Crystal  Space group  Theory  Result
TlCu2SnBr8  P-1  DFT-HSE06  computed minimum vertical gap between the valence and conduction bands 0.93 eV; bandgap calculated with spin–orbit coupling (SOC) 0.92 eV
scheelite-type sodium periodate  -  DFT-HSE06  computed minimum vertical gap between the valence and conduction bands 3.94 eV; bandgap calculated with spin–orbit coupling (SOC) 3.92 eV; computed SOC-corrected minimum direct gap 3.94 eV
MnAlF5  Cmcm  GW (G0W0@r2SCAN)  computed minimum vertical gap between the valence and conduction bands 8.64 eV; bandgap calculated with spin–orbit coupling (SOC) 8.64 eV; quasi-particle pole strength at the valence band top 0.80; spectral weight of the quasiparticle peak at the CBM 0.85
trigonal Cs₃SrSn₂Br₉  P3̄m1, no. 164  DFT-HSE06  computed minimum vertical gap between the valence and conduction bands 2.58 eV; bandgap calculated with spin–orbit coupling (SOC) 2.42 eV; computed SOC-corrected minimum direct gap 2.42 eV
trigonal NaGdHgF₆  P3, no. 143  DFT-r2SCAN  computed minimum vertical gap between the valence and conduction bands 4.15 eV; bandgap calculated with spin–orbit coupling (SOC) 3.75 eV
LaCoTeO6  P312  DFT-HSE06  computed minimum vertical gap between the valence and conduction bands 4.49 eV; bandgap calculated with spin–orbit coupling (SOC) 4.48 eV
orthorhombic Cd₂BeO₃  Cmc2₁, no. 36  DFT-HSE06  computed minimum vertical gap between the valence and conduction bands 2.40 eV; bandgap calculated with spin–orbit coupling (SOC) 2.15 eV
CsKAgSb  P21/m  DFT-HSE06  computed minimum vertical gap between the valence and conduction bands 1.63 eV; bandgap calculated with spin–orbit coupling (SOC) 1.48 eV; computed SOC-corrected minimum direct gap 1.59 eV
monoclinic Cu₃B₂P₂O₉(HPO₄)(OH)₂  Cc, no. 9  DFT-HSE06  computed minimum vertical gap between the valence and conduction bands 3.77 eV
trigonal Rb₂PuF₆  P3̄m1, no. 164  DFT-HSE06  computed minimum vertical gap between the valence and conduction bands 3.96 eV
BaAc2ZnO5  I4/mcm  DFT-HSE06  computed minimum vertical gap between the valence and conduction bands 5.00 eV; bandgap calculated with spin–orbit coupling (SOC) 4.81 eV; computed SOC-corrected minimum direct gap 4.86 eV
monoclinic Tl₃Ca₂PaS₆  C2/m, no. 12  r2SCAN+rVV10  computed minimum vertical gap between the valence and conduction bands 1.85 eV; bandgap calculated with spin–orbit coupling (SOC) 1.63 eV
orthorhombic niobium pentafluoride  Pnma, no. 62  DFT-HSE06  computed minimum vertical gap between the valence and conduction bands 7.04 eV; bandgap calculated with spin–orbit coupling (SOC) 7.01 eV
FrAgCu2Cl4  I222  DFT-HSE06  computed minimum vertical gap between the valence and conduction bands 4.12 eV; bandgap calculated with spin–orbit coupling (SOC) 3.55 eV; computed SOC-corrected minimum direct gap 4.10 eV
orthorhombic C₂H₆ClN₅  P2₁2₁2₁, no. 19  DFT-HSE06  computed minimum vertical gap between the valence and conduction bands 5.14 eV; bandgap calculated with spin–orbit coupling (SOC) 5.06 eV
gibbsite aluminum hydroxide  -  r2SCAN+rVV10  computed minimum vertical gap between the valence and conduction bands 5.96 eV
ZnMnGa4Se8  C2  r2SCAN+rVV10  computed minimum vertical gap between the valence and conduction bands 1.98 eV
Tutton salt Rb₂Mg(SO₄)₂·6H₂O  -  DFT-r2SCAN  computed minimum vertical gap between the valence and conduction bands 5.86 eV
cubic LiCu₃HfSe₄  P4̄3m, no. 215  DFT-HSE06  computed minimum vertical gap between the valence and conduction bands 2.90 eV; bandgap calculated with spin–orbit coupling (SOC) 2.72 eV; computed SOC-corrected minimum direct gap 2.87 eV
tetragonal YAgCr₂O₈  I4̄m2, no. 119  DFT-HSE06  computed minimum vertical gap between the valence and conduction bands 2.36 eV; bandgap calculated with spin–orbit coupling (SOC) 2.32 eV
rhombohedral CaBi₂Te₄  R3̄m, no. 166  DFT-HSE06  computed minimum vertical gap between the valence and conduction bands 1.24 eV; bandgap calculated with spin–orbit coupling (SOC) 0.13 eV; computed SOC-corrected minimum direct gap 0.13 eV
monoclinic CsRb₂GdF₆  C2/m, no. 12  DFT-HSE06  computed minimum vertical gap between the valence and conduction bands 7.66 eV
monoclinic TlZnInS₃  P2₁/m, no. 11  DFT-HSE06  computed minimum vertical gap between the valence and conduction bands 2.55 eV; bandgap calculated with spin–orbit coupling (SOC) 2.08 eV; computed SOC-corrected minimum direct gap 2.48 eV
La2Th2O7  P-4m2  DFT-r2SCAN  computed minimum vertical gap between the valence and conduction bands 3.28 eV; bandgap calculated with spin–orbit coupling (SOC) 3.18 eV